Simulation summary

## LiSiBO₄ (No. 20)
DFT (r2SCAN) results
remark: without LO-TO splitting
highest phonon wavenumber at q = 0 (without LO–TO splitting): 1166 cm⁻¹

## CaAs₂O₆ (No. 162)
DFT (r2SCAN) results
remark: without LO-TO splitting
highest phonon wavenumber at q = 0 (without LO–TO splitting): 758 cm⁻¹

## CdInIO₆ (No. 150)
HSE06+D3 results
remark: without LO-TO splitting
highest phonon wavenumber at q = 0 (without LO–TO splitting): 800 cm⁻¹

## BiSbBr4Cl2 (C2)
r²SCAN+rVV10 results
remark: without LO-TO splitting
highest phonon wavenumber at q = 0 (without LO–TO splitting): 217 cm⁻¹

## CaRuZnH₆ (No. 216)
DFT (PBEsol) results
remark: without LO-TO splitting
highest phonon wavenumber at q = 0 (without LO–TO splitting): 1910 cm⁻¹

## ScNbO₄ (No. 88)
DFT (r2SCAN) results
remark: without LO-TO splitting
highest phonon wavenumber at q = 0 (without LO–TO splitting): 835 cm⁻¹

## KGe₂N₃ (No. 36)
DFT (r2SCAN) results
remark: without LO-TO splitting
highest phonon wavenumber at q = 0 (without LO–TO splitting): 987 cm⁻¹

## YInSe₂ (No. 166)
DFT (r2SCAN) results
remark: without LO-TO splitting
highest phonon wavenumber at q = 0 (without LO–TO splitting): 200 cm⁻¹

## ZnBeS₂ (No. 26)
DFT (r2SCAN) results
remark: without LO-TO splitting
highest phonon wavenumber at q = 0 (without LO–TO splitting): 575 cm⁻¹